Q: What does OFR2 give for PdCuAsSe [#129]?
A: The density of states within about 0.2 eV of the Fermi energy is 0.349 states/eV per atom.

Task: estimate the hybrid DFT (HSE06) result for CrRh$_{2}$ [#194] ((11-20) biaxial strain, ε = +1%).
Answer: density of states within about 0.2 eV of the Fermi energy 0.549 states/eV per atom, E$_{strain}$ 4.509 meV atom⁻¹ and average in-plane stress (σ$_{xx}$ + σ$_{yy}$)/2 (tensile > 0) 5.604 GPa

Task: estimate the DFT-PBEsol result for PdNiGe [#129] (+1% [110] uniaxial strain).
Answer: density of states within about 0.2 eV of the Fermi energy 0.168 states/eV per atom, E$_{strain}$ 0.873 meV atom⁻¹ and longitudinal stress in uniaxial tension (+) or compression (−) 2.083 GPa

Task: estimate the r²SCAN+SOC result for TaRu$_{3}$In$_{2}$ [#123].
Answer: density of states within about 0.2 eV of the Fermi energy 0.404 states/eV per atom

Q: What does hybrid DFT (HSE06) give for MoGeAs [#129] (in the NbGeAs lattice)?
A: The density of states within about 0.2 eV of the Fermi energy is 0.507 states/eV per atom.

Q: What does DFT (r2SCAN) give for Mn$_{2}$Sn [#139]?
A: The density of states within about 0.2 eV of the Fermi energy is 0.394 states/eV per atom, the average v$_{F}$ is 6.658 10⁵ m/s, the spin polarization near the Fermi level is -15.62 % and the largest atomic spin magnetic moment is 3.677 Bohr magnetons.

Task: estimate the r²SCAN-L result for TiBiS$_{2}$ [#187].
Answer: density of states within about 0.2 eV of the Fermi energy 0.324 states/eV per atom, average v$_{F}$ 6.328 10⁵ m/s, spin polarization near the Fermi level 1.10 % and largest atomic spin magnetic moment 0.679 Bohr magnetons

Q: What does hybrid DFT (HSE06) give for Zr$_{2}$NbMo$_{3}$ [#166]?
A: The density of states within about 0.2 eV of the Fermi energy is 0.494 states/eV per atom.

Task: estimate the DFT-PBEsol result for ZrTi2CuO [I4/mcm].
Answer: density of states within about 0.2 eV of the Fermi energy 0.857 states/eV per atom, Voigt–Reuss–Hill shear modulus 49.61 GPa, polycrystalline Young's modulus (Hill) 135.5 GPa, single-crystal elastic constant C11 294.9 GPa, single-crystal elastic constant C12 114.6 GPa and single-crystal elastic constant C13 98.32 GPa

Task: estimate the hybrid DFT (HSE06) result for CaZnAsN [#129].
Answer: density of states within about 0.2 eV of the Fermi energy 0.092 states/eV per atom

Task: estimate the DFT (LDA) result for ordered Hf$_{0.5}$Ti$_{0.5}$B$_{2}$ [#71].
Answer: density of states within about 0.2 eV of the Fermi energy 0.130 states/eV per atom

Q: What does r²SCAN+D3(BJ) give for Ga$_{3}$PSb$_{2}$ [#156] (0.5 GPa)?
A: The density of states within about 0.2 eV of the Fermi energy is 0.030 states/eV per atom.

Q: What does r²SCAN+SOC give for AuSn [P6/mmm] (on the lattice of CuSn) (remark: doubtful)?
A: The density of states within about 0.2 eV of the Fermi energy is 0.356 states/eV per atom.

Q: What does hybrid DFT (HSE06) give for NbTiC$_{2}$ [#123] (in the ZrTiC$_{2}$ lattice)?
A: The density of states within about 0.2 eV of the Fermi energy is 0.273 states/eV per atom and the average v$_{F}$ is 7.548 10⁵ m/s.

Q: What does DFT (LDA) give for Ti2TaZrN4 [I4/mmm]?
A: The density of states within about 0.2 eV of the Fermi energy is 0.420 states/eV per atom.

Task: estimate the DFT-PBEsol result for In$_{2}$Ga$_{2}$N$_{3}$As [#25] (in the In$_{2}$Al$_{2}$N$_{3}$As lattice).
Answer: density of states within about 0.2 eV of the Fermi energy 0.114 states/eV per atom